Calculated properties

Task: estimate the HSE06 result for (V_N + Cl) near the interface of GaN(1-100) with overlying SiO<sub>2</sub> (0.5 Å from interface 1 on the GaN side) (remark: one site in one model; shallow levels aren't counted; includes a wider rearrangement of the stack; its depth differs with its charge).
Answer: charge state with minimum formation energy at the GaN VBM 2 e and thermodynamically stable charge state at E<sub>F</sub> = E<sub>CBM</sub> in GaN 0.00 e